DFT results

1. amorphous indium gallium zinc oxide with an atomic ratio of In:Ga:Zn = 5:1:3, O atom (neighbours Zn at 1.88 Å (which has 4 O), Zn at 1.91 Å (4 O), In at 2.07 Å (5 O); 3.73 Å from the defect) at an O vacancy (charge 0; the missing O was bonded to 3 In; nearest metals In at 2.0 Å, Zn at 2.2 Å, In at 2.4 Å, In at 2.5 Å and In at 2.9 Å), 1 eV broadening, energy scale calibrated to ZnO's measured peak: r2SCAN with half a core hole (remark: such values missed their lab check; a learned potential made the glass; the structure isn't a minimum in HSE06; it may ionize in a larger cell) leading-edge position of the O K-edge XAS at σ_abs = 0.25 Mb 531.24 eV, E_centroid (O K-edge XAS, 528–548 eV) 538.75 eV, energy position of peak 1 of 2 in the O K-edge X-ray absorption near-edge structure 536.5 eV, O K-edge absorption peak energy (2nd of 2 peaks) 539.7 eV
2. tungsten mononitride (WN) (Pm-3m, #221), Niᵢ diffusion: r2SCAN (remark: not checked against measurements; a lower path may be missing) activation energy for migration in three dimensions 5.95 eV, highest saddle-point energy along the Ni diffusion path relative to bulk Ni 7.07 eV
3. H interstitial in amorphous In-Ga-Zn-O (In:Ga:Zn = 10:1:1), 177-atom sample no. 4: HISS + transition-state theory with r2SCAN prefactors (remark: a learned potential made the glass; the activation energy is too high, to judge by measurements) activation energy for defect diffusion (charge +1, 100–400 °C) 1.54 eV, log10 D0 (cm²/s), q = +1, 100–400 °C -2.3
4. Si(100)-(2×1), with one H on each dimer atom versus amorphous Si3N4 with 4.3 NH2 and 4.3 NH per nm², initial uptake of SiH3(NSi2H6) with no inhibitor, precursor at 10 Pa: transition-state theory on ωB97M-V//r2SCAN+rVV10 (no better than guessing on published processes) (remark: r2SCAN+rVV10 missed its lab check on sticking probabilities; first steps on ideal surfaces, not a film's selectivity; one patch of a glass that a learned potential made; the slab has a lower form; this approach missed its lab check on selectivity; uptake on Si3N4 may be too low) common logarithm of the H-terminated Si to Si₃N₄ uptake-rate ratio at T = 150 °C -11.1, common logarithm of the H-terminated Si to Si₃N₄ uptake-rate ratio at T = 250 °C -9.1, common logarithm of the H-terminated Si to Si₃N₄ uptake-rate ratio at T = 350 °C -7.8
5. indium(III) phosphide (InP), Gd_In defect, neutral: r2SCAN + T-matrix and Boltzmann transport (remark: this method missed its lab check) lattice thermal conductivity at 300 K for a defect concentration of 1 × 10¹⁷ cm⁻³ 63.6 W/m-K, phononic thermal conductivity at 300 K with 1 × 10¹⁸ defects per cubic centimeter 59.2 W/m-K, phononic thermal conductivity at 300 K with 1 × 10¹⁹ defects per cubic centimetre 43.0 W/m-K, lattice thermal conductivity κL (300 K, 1e20 defects/cm³) 24.1 W/m-K, lattice thermal conductivity at 300 K for a defect concentration of 1 × 10²¹ cm⁻³ 10.8 W/m-K
6. gallium antimonide (GaSb) (F-43m, #216), intrinsic-type stacking fault on the (111) plane, with 2×10²⁰ free holes per cm³: HSE06 on r2SCAN geometries (remark: not checked against measurements) planar fault energy 41.5 mJ/m²
7. Sb on S's site in free-standing monolayer 1T-HfS2: r2SCAN+rVV10 (remark: a lower bound, as the guest's own compounds aren't counted; not checked against measurements) neutral defect formation energy under Hf-rich conditions, with μ_Sb referenced to solid Sb 0.98 eV, neutral defect formation energy under S-rich conditions, with μ_Sb referenced to solid Sb 3.58 eV
8. Si(110) slab with H atoms on the remaining surface sites, band of the rock of SiH3 bonded to Ge (4 modes per cell) at the reacting site after the step Si2H6(g) → SiH3* + SiH3* (at two bonded surface atoms (bare Ge and bare Ge)), 1.3 nm² cell: r2SCAN+rVV10 (remark: the product may have lower forms) lowest harmonic frequency in the band 501 cm⁻¹, harmonic wavenumber of the highest mode in the band 528 cm⁻¹
9. CHF₂⁻ formation by electron attachment to gas-phase CHF₂O with loss of a neutral oxygen atom, parent molecule: difluoromethoxy radical: CCSD(T)//ωB97X-D3(BJ) (remark: not checked against measurements) 0 K thermochemical threshold energy 3.48 eV
10. amorphous form of In₂O₃, O atom (bonded to 4 In; 3.98 Å from the defect) at an O vacancy holding two H (charge +2; as one H on metal and a hydroxyl; the missing O was bonded to 4 In; nearest metals In at 1.9 Å, In at 2.2 Å, In at 2.3 Å, In at 2.5 Å and In at 3.7 Å): HSE06 on r2SCAN geometries (remark: such values missed their lab check; a learned potential made the glass) electric quadrupole coupling constant C_Q of the O-17 nucleus 2.13 MHz
11. beta-silicon nitride, Y_Si defect, charge 0, spin 1/2, about Cs symmetry, nucleus: N with 2 Si at 1.73 Å and 1 Y at 2.17 Å, with the most spin: HSE06 PAW-sphere p spin population of the atom 0.457 electrons
12. fluorite calcium fluoride, As_F defect, with the pure elements as reservoirs: rev-vdW-DF2 with HSE06 band edges (remark: not checked against measurements) defect formation energy E^f for a mid-gap Fermi level 9.51 eV, equilibrium charge state for a mid-gap Fermi level 2 e
13. cyclic adsorbate cyclo[C(CCH)CCHCHCH] on a Rh(211) slab: RPBE//rev-vdW-DF2 (remark: the same calculation in rev-vdW-DF2 missed its lab check) ΔEf [CH₄(g)/H₂(g) reference] 9.31 eV
14. gas-phase abstraction Ru(PhEt)(chd) + OH → Ru(cyclo[C(CHCH3)CHCHCHCHCH])(chd) + H2O, PhEt: ethylbenzene, chd: 1,3-cyclohexadiene: PBE0-D3(BJ)//ωB97X-D3(BJ) (remark: the same calculation in ωB97M-V missed its lab check on activation energies) enthalpy of the doublet transition state relative to the separated reactants at 298 K -66.2 kJ/mol
15. α-cristobalite SiO2(101) with 4.9 single silanols per nm², etch step (*O)2SiF2 + COF2(g) → (*O)SiF3 + *OCOF (COF2 breaking the Si-O back bond; once the site has reacted with 1 HF), 1.63 nm² cell: r2SCAN+rVV10 (remark: not checked against measurements) adsorption energy E_ads before reaction (negative = exothermic) -0.46 eV, energy of reaction (infinitely separated reactants to product) -0.29 eV, relative energy of the product at the best site found (separated reactants as zero) -0.63 eV
16. 4H-silicon carbide (P6₃mc, #186), Ti_Si defect, in its lowest form at each charge: DD-r2SCAN (remark: not checked against measurements) relaxation volume in charge state -1 with the Fermi level at the valence band maximum 7.6 Å^3, charge-state -1 relaxation volume, Fermi level pinned to the conduction band edge 7.1 Å^3, gradient of formation energy against tensile biaxial strain, (001) plane, charge -1, p-type limit (EF at VBM) -216 meV/%, rate of change of the formation energy with uniaxial-stress tensile strain along [100], q = -1, Fermi energy at the valence band edge, lowest value over orientations -95 meV/%, strain coefficient of the formation energy (tension positive) for uniaxial loading along [100] with free lateral relaxation, most positive over orientations, charge -1, Fermi level at EV -68 meV/%
17. monoclinic (P21/c) ZrO2 with Gd on 6.25% of the cation sites and compensating vacancies on 1.56% of the O sites, clamped to the polar phase's (001) plane at +3% biaxial strain, in its own lowest orientation, one quasi-random Zr30Gd2O63 cell: r2SCAN (remark: not checked against measurements) energy relative to the polar orthorhombic Pca2_1 film -99.9 meV per formula unit
18. titanium disilicide (TiSi₂) (Fddd, #70), Nᵢ diffusion, with a the shortest axis and c the longest, in the fastest direction, along [010], under 1 bar of N2, as if the solution stayed dilute and no compound formed: r2SCAN+rVV10 + harmonic transition-state theory on rescaled r2SCAN geometries and vibrations (remark: not checked against measurements) log₁₀[Φ/(atoms m⁻¹ s⁻¹)] at 100 °C -1.9, log₁₀[Φ/(atoms m⁻¹ s⁻¹)] at 400 °C 6.9, log₁₀[Φ/(atoms m⁻¹ s⁻¹)] at 800 °C 11.1
19. m-ZrO₂ (-111) slab in vacuum (P21/c, 5 cation layers), at -1.5% biaxial strain, bare: one-shot HSE06 on r2SCAN+rVV10 orbitals and geometries (remark: this method missed its lab check; the k-mesh can miss a band edge) bulk-referenced ionization potential (average of the two surfaces) 8.05 eV
20. H-terminated Si(001)-(2×1) except at the reaction site, reaction BH2* + H* → BH* + H2(g) (elimination from an adsorbed fragment; the group's H leaves with the other site's H) at neighbouring atoms of two dimers in one row (Ge-BH2 and Ge-H), 2.36 nm² cell: transition-state theory on HSE06-D3(BJ)//r2SCAN+rVV10 with a ωB97M-V cluster correction (remark: not checked against measurements; a lower path may exist; other bonds change too; the surface rearranged as it relaxed) base-10 logarithm of the barrier-crossing rate constant in s⁻¹ at 400 °C -9.3, base-10 logarithm of the barrier-crossing rate constant in s⁻¹ at 600 °C -3.8, base-10 logarithm of the barrier-crossing rate constant in s⁻¹ at 800 °C -0.4, base-10 logarithm of the barrier-crossing rate constant in s⁻¹ at 1000 °C 2.0
21. Ti(HI)NI* dissociation into TiNI* and HI* on the N/Ti-terminated TiN(100) surface: harmonic transition-state theory on r2SCAN+rVV10//rev-vdW-DF2 (remark: the same calculation in rev-vdW-DF2 missed its lab check on barriers) 200 °C forward rate constant, log10(k/s⁻¹) 8.8, 300 °C forward rate constant, log10(k/s⁻¹) 9.5, 400 °C forward rate constant, log10(k/s⁻¹) 9.9, log10(k_rev/s⁻¹) at 300 °C, per site at unit coverages 11.9
22. amorphous In-Zn oxide (In:Zn = 1:1), O atom (bonded to 3 In and 1 Zn; 3.89 Å from the defect) at interstitial H (charge -1; as H on metal; nearest metals In at 1.8 Å, Zn at 1.9 Å, In at 2.5 Å, In at 2.8 Å and Zn at 2.8 Å): r2SCAN (remark: not checked against measurements; a learned potential made the glass; usually not the lowest form at this charge; without the cell's charged background, about 0.2 eV higher per unit of positive charge; with the core hole its sign may differ) initial-state oxygen 1s core-electron binding energy minus its mean value in the film without defects 0.42 eV, O 1s binding energy shift without final-state effects, relative to the same atom in the absence of the defect -0.12 eV
23. Ge(100)-(2×1):Cl with one Cl bonded to each Ge of every dimer, band of the Ge-Cl stretch of Cl bonded to Ge (mixed with the motion of the slab's own bonds; 8 modes per cell), 1.3 nm² cell: PBEsol avg. bond length (stretching bonds) 2.153 Å
24. amorphous indium gallium zinc oxide with an atomic ratio of In:Ga:Zn = 5:1:6, O atom (bonded to 1 In, 1 Ga and 1 Zn at 1.84 to 2.15 Å), defect-free, quenched sample 1: LAK on r2SCAN geometries (remark: such values missed their lab check; a learned potential made the glass) electric quadrupole coupling constant C_Q of the O-17 nucleus 4.89 MHz
25. amorphous In-Ga-O with In:Ga = 1:1, O atom (bonded to 4 In; 2.96 Å from the defect) at interstitial H (charge -1; as a hydroxyl; nearest metals Ga at 2.4 Å, In at 2.6 Å, Ga at 2.9 Å, Ga at 3.0 Å and Ga at 3.1 Å): LAK on r2SCAN geometries (remark: such values missed their lab check; a learned potential made the glass; metals trap two of the electrons, and in HSE06 such forms are almost never as stable as charge +1; includes a lasting rearrangement of the glass) electric quadrupole coupling constant C_Q of the O-17 nucleus 2.60 MHz
26. reaction Ru(acac)3* → Ru(CH3C(O)CC(CH3)O)(acac)2* + H* on Al-terminated RuAl(100) precovered with 1.2 acac per nm², 1.61 nm² cell, acac: acetylacetonate: harmonic transition-state theory on rev-vdW-DF2 (remark: this method missed its lab check on clean surfaces' barriers; the barrier may be too high, as the path starts above the reactants' lowest state; may be too fast, as any rise to the separated fragments isn't counted) 200 °C forward rate constant, log10(k/s⁻¹) -10.7, 300 °C forward rate constant, log10(k/s⁻¹) -6.8, 400 °C forward rate constant, log10(k/s⁻¹) -4.0
27. RP-phase Sr₃Ti₂O₇ co-doped with 2 K at the Sr site and 2 Ta at the Ti site per 2 f.u., lowest arrangement found, stress-free, space group C2, the ideal Ruddlesden-Popper cell's axes a ≤ b: LDA (remark: the same calculation in r2SCAN+rVV10 missed its lab check) polar soft-mode frequency ωSM along a 39 cm⁻¹, soft-mode frequency ωs in the b direction 39 cm⁻¹, soft-mode frequency along the c axis 176 cm⁻¹, fraction of the a-axis ionic permittivity due to the soft mode 0.13, fractional soft-mode contribution to ε_ion along b 0.15, proportion of the ionic dielectric response along c arising from the soft phonon 0.10
28. gaseous MoH(OSiH3)(CO)5: ωB97X-D3(BJ) μ 2.14 D
29. an isolated pair of neutral Cu and Nb atoms, lowest electronic state found, head-on collision, by centre-of-mass energy: scalar-relativistic Hartree-Fock (remark: not checked against measurements) r_min at 3 eV 1.949 Å, r_min at 10 eV 1.601 Å, r_min at 30 eV 1.310 Å, r_min at 100 eV 1.035 Å, r_min at 300 eV 0.810 Å, r_min at 1000 eV 0.605 Å
30. Nb–Nb pair (neutral atoms, isolated), lowest electronic state found, relative to the separate atoms: scalar-relativistic ωB97M-V (remark: not checked against measurements) potential energy of interaction with the atoms 0.7 Å apart 821.8 eV, potential energy of interaction with the atoms 0.8 Å apart 502.6 eV, potential energy of interaction with the atoms 0.9 Å apart 304.0 eV, potential energy of interaction with the atoms 1 Å apart 182.1 eV, potential energy of interaction with the atoms 1.1 Å apart 108.7 eV, potential energy of interaction with the atoms 1.2 Å apart 64.11 eV
31. a-InGaZnO₄ (cooling rate 3 K/ps), O atom (neighbours Zn at 1.88 Å (which has 4 O), Ga at 1.93 Å (5 O), Zn at 1.93 Å (4 O)), defect-free, quenched sample 3, 1 eV broadening, energy scale calibrated to ZnO's measured peak: r2SCAN with a full core hole (remark: such values missed their lab check; a learned potential made the glass) leading-edge position of the O K-edge XAS at σ_abs = 0.25 Mb 532.00 eV, E_centroid (O K-edge XAS, 528–548 eV) 539.15 eV, energy position of peak 1 of 4 in the O K-edge X-ray absorption near-edge structure 534.1 eV, O K-edge absorption peak energy (2nd of 4 peaks) 538.9 eV, oxygen K-edge NEXAFS peak position (3rd peak out of 4) 540.8 eV, 4th peak energy in O K-XANES (of 4 peaks) 545.5 eV
32. gaseous CS2, name: carbon disulfide: ωB97X-D3(BJ) energy of zero-point vibrations 0.195 eV